First-principles data

r2SCAN+rVV10 run on CH2-bridged OSG (SiCOH) with CH2 at 25% of the bridging sites (modeled as Si32C16O48H32), one NO molecule, most stable site in a single supercell, center 2.59 Å from the nearest unperturbed host atom, shortest guest–host distance d(O–H) = 2.57 Å (remark: not checked against measurements; the glass is a bond-switching model; the search can miss sites where the gas takes an electron or reacts; a lower site may be missing) finished: solution energy E_sol (gas-phase reference, negative = bound) = -0.32 eV, zero-point correction to the dissolution energy = 0.02 eV
r²SCAN run on Mo_i in amorphous HfSiO4, defect charge +1, EF at mid-gap, mean over cells (lowest-energy site in each) (remark: not checked against measurements; a learned potential made the glass) finished: solution energy referenced to bulk Mo = 2.44 eV, solution energy referenced to the isolated Mo atom = -3.17 eV
RPBE on r2SCAN geometries run on trigonal Ta2N in P-31m, trigonal, substitutional Co impurity at the N site, most stable of the symmetry-inequivalent sites (remark: not checked against measurements) finished: defect formation energy of dissolved Co, chemical potentials set by bulk Co and N2 = 4.93 eV
r²SCAN run on cubic Al in Fm-3m, cubic, B trapped at a vacancy, 5 aluminum atoms adjacent to B, counting the energy to form the vacancy, referenced to rhombohedral α-boron (remark: not checked against measurements) finished: solution energy E_sol excluding zero-point energy = 2.12 eV
optB86b-vdW on r2SCAN geometries run on cubic Mo in Im-3m, cubic, substitutional Al impurity (remark: not checked against measurements) finished: solution energy of Al relative to bulk Al = -0.59 eV
optB86b-vdW on r2SCAN geometries run on tetragonal CuAl2 in I4/mcm, tetragonal, substitutional W impurity at the Cu site, chemical-potential range limited by precipitation of the pure elements or by vacancies forming spontaneously, without other compounds as competing phases (remark: not checked against measurements) finished: heat of solution of bulk tungsten at the Cu-rich limit = 1.67 eV, heat of solution of bulk tungsten at the Al-rich limit = 1.19 eV
r2SCAN+rVV10 on rescaled r2SCAN geometries run on tetragonal TiAl in P4/mmm, tetragonal, C interstitial defect, most favorable position, C surrounded by 2 Al and 4 Ti atoms, supplied by CH4 decomposition with H2 evolution (remark: not checked against measurements; run without spin, though r2SCAN would give the crystal moments) finished: solution energy E_sol excluding zero-point energy = 0.45 eV, E_sol incl. r2SCAN ZPE = -0.10 eV
r2SCAN+rVV10 run on amorphous sp²-bonded BN, one HCl molecule, at one cell's lowest site, centred 3.25 Å from the nearest atom of the undisturbed glass, closest contact H to N 2.16 Å (remark: not checked against measurements; the glass is a bond-switching model; for the intact gas, which may also react with the glass) finished: solution energy E_sol (gas-phase reference, negative = bound) = -0.67 eV, zero-point correction to the dissolution energy = 0.05 eV
r2SCAN on r2SCAN+rVV10 geometries run on a-SiCN:H (39 at.% H, Si36N22C28H54), one Cl2 molecule, most stable site in a single supercell, center 2.69 Å from the nearest unperturbed host atom, shortest guest–host distance d(Cl–H) = 2.37 Å (remark: not checked against measurements; the glass is a bond-switching model; for the intact gas, which may also react with the glass) finished: solution energy E_sol (gas-phase reference, negative = bound) = 0.04 eV
DD-PBE0 on r2SCAN geometries run on an extra Cu atom in amorphous Y2Si2O7, charge -1, Fermi level at mid-gap, mean over cells' lowest sites (remark: not checked against measurements; a learned potential made the glass; the glass settled further in some cells) finished: solution energy referenced to the isolated Cu atom = 0.82 eV
PBEsol on rescaled r2SCAN geometries run on orthorhombic TiSi in Pnma, orthorhombic, C trapped at a vacancy of Ti, C coordinated by 2 Si and 3 Ti, vacancy formation energy included, C referenced to diamond and removed Ti to elemental Ti (remark: not checked against measurements) finished: solution energy E_sol excluding zero-point energy = 4.56 eV
RPBE on r2SCAN geometries run on tetragonal MoSi2 in I4/mmm, tetragonal, substitutional W impurity at the Mo site (remark: not checked against measurements; may not be converged with the cell's size) finished: W impurity formation energy, referenced to bulk W and bulk Mo = 0.46 eV
r2SCAN+rVV10 on r2SCAN geometries run on Al_i in amorphous CaMgSi2O6, defect charge +1, EF at mid-gap, mean over cells (lowest-energy site in each) (remark: not checked against measurements; a learned potential made the glass) finished: solution energy referenced to bulk Al = -1.21 eV, solution energy referenced to the isolated Al atom = -4.95 eV
r²SCAN run on interstitial Ba atom in OSG (SiCOH) with two methyl groups per three Si atoms, defect charge +1, EF at mid-gap, mean over cells (lowest-energy site in each) (remark: not checked against measurements; the glass is a bond-switching model) finished: solution energy referenced to bulk Ba = -0.79 eV, solution energy referenced to the isolated Ba atom = -2.80 eV
PBE0-D3(BJ) on r2SCAN+rVV10 geometries run on densified amorphous SiO2, one HCl molecule, at one cell's lowest site, centred 2.9 Å from the nearest atom of the undisturbed glass, closest contact H to O 2.03 Å (remark: not checked against measurements; the glass is a bond-switching model; for the intact gas, which may also react with the glass) finished: solution energy E_sol (gas-phase reference, negative = bound) = -0.39 eV
r²SCAN run on orthorhombic NiSi in Pnma, orthorhombic, substitutional Pt impurity at the Si site, chemical-potential range limited by precipitation of the pure elements or by vacancies forming spontaneously, without other compounds as competing phases (remark: not checked against measurements; may not be converged with the cell's size) finished: heat of solution of bulk platinum at the Ni-rich limit = 0.27 eV, heat of solution of bulk platinum at the Si-rich limit = 1.22 eV
RPBE on r2SCAN geometries run on Mo_i in amorphous Ta4N5, relaxed from the largest voids, site-averaged (remark: not checked against measurements; a learned potential made the glass; the glass settled further at some sites) finished: solution energy referenced to bulk Mo = 1.22 eV
r2SCAN+rVV10 run on hydrogenated amorphous silicon nitride (a-SiN:H, 20 at.% H, Si44N62H26 supercell), one Kr atom, most stable site in a single supercell, center 2.19 Å from the nearest unperturbed host atom, shortest guest–host distance d(Kr–H) = 2.49 Å (remark: not checked against measurements; the glass is a bond-switching model) finished: solution energy E_sol (gas-phase reference, negative = bound) = 0.46 eV, zero-point correction to the dissolution energy = 0.02 eV
r2SCAN on r2SCAN+rVV10 geometries run on amorphous SiOCN with 11% H (modelled as Si40O40N18C10H14), one Ne atom, at one cell's lowest site, centred 2.65 Å from the nearest atom of the undisturbed glass, closest contact Ne to H 2.65 Å (remark: not checked against measurements; the glass is a bond-switching model) finished: solution energy E_sol (gas-phase reference, negative = bound) = -0.06 eV
r²SCAN run on NbC in Fm-3m, Al on C's site (remark: not checked against measurements) finished: dissolution energy of Al with bulk Al and diamond as reference states = 4.84 eV
RPBE on r2SCAN geometries run on cubic ZrN in Fm-3m, cubic, substitutional Ni impurity at the N site (remark: not checked against measurements) finished: defect formation energy of dissolved Ni, chemical potentials set by bulk Ni and N2 = 4.11 eV
optB86b-vdW on r2SCAN geometries run on tetragonal Mo2N in I41/amd, tetragonal, substitutional Co impurity at the N site, chemical-potential range limited by precipitation of the pure elements or by vacancies forming spontaneously, without other compounds as competing phases (remark: not checked against measurements; the host's order may not be its lowest; the perfect host can distort, which makes this less sure) finished: heat of solution of bulk cobalt at the Mo-rich limit = 3.55 eV, heat of solution of bulk cobalt at the N-rich limit = 4.05 eV
r²SCAN run on interstitial Ir atom in OSG (SiCOH) with two methyl groups per three Si atoms, defect charge -1, EF at mid-gap, mean over cells (lowest-energy site in each) (remark: not checked against measurements; the glass is a bond-switching model) finished: solution energy referenced to bulk Ir = 4.63 eV, solution energy referenced to the isolated Ir atom = -2.47 eV
r²SCAN run on an extra Ru atom in hydrogenated amorphous carbon (a-C:H) with 36% H, charge -1, Fermi level at mid-gap, mean over cells' lowest sites (remark: not checked against measurements; the glass is a bond-switching model; the glass settled further in some cells) finished: solution energy referenced to bulk Ru = 3.41 eV, solution energy referenced to the isolated Ru atom = -2.87 eV
r²SCAN run on an extra Mo atom in amorphous Zn2SiO4, charge +4, Fermi level at mid-gap, mean over cells' lowest sites (remark: not checked against measurements; a learned potential made the glass) finished: solution energy referenced to bulk Mo = 0.64 eV, solution energy referenced to the isolated Mo atom = -4.97 eV
RPBE on r2SCAN geometries run on Ir_i in amorphous WN, relaxed from the largest voids, site-averaged (remark: not checked against measurements; a learned potential made the glass; the glass settled further at some sites) finished: solution energy referenced to bulk Ir = 1.06 eV
r2SCAN+rVV10 on r2SCAN geometries run on an extra La atom in organosilicate glass (SiCOH) with two methyl groups to three Si, charge +1, Fermi level at mid-gap, mean over cells' lowest sites (remark: not checked against measurements; the glass is a bond-switching model) finished: solution energy referenced to bulk La = -1.15 eV, solution energy referenced to the isolated La atom = -5.37 eV
r2SCAN+rVV10 on r2SCAN geometries run on an extra La atom in amorphous AlN, charge +3, Fermi level at mid-gap, mean over cells' lowest sites (remark: not checked against measurements; a learned potential made the glass; the glass settled further in some cells) finished: solution energy referenced to bulk La = 0.02 eV, solution energy referenced to the isolated La atom = -4.19 eV
PBEsol on r2SCAN geometries run on tetragonal TiAlN2 in I41/amd, tetragonal, substitutional Na impurity at the Ti site, ordered alloy (remark: not checked against measurements) finished: Na impurity formation energy, referenced to bulk Na and bulk Ti = 3.15 eV
r²SCAN run on Cu_i in amorphous Ru37Ta37N26, relaxed from the largest voids, site-averaged (remark: not checked against measurements; a learned potential made the glass) finished: solution energy referenced to bulk Cu = 1.21 eV
r²SCAN run on hexagonal Ti in P63/mmc, hexagonal, substitutional Mo impurity (remark: not checked against measurements) finished: solution energy of Mo relative to bulk Mo = 0.58 eV
r2SCAN+rVV10 on r2SCAN geometries run on an extra Ge atom in fluorosilicate glass (SiOF) with 7% F, charge +2, Fermi level at mid-gap, mean over cells' lowest sites (remark: not checked against measurements; the glass is a bond-switching model) finished: solution energy referenced to bulk Ge = 4.05 eV, solution energy referenced to the isolated Ge atom = 0.00 eV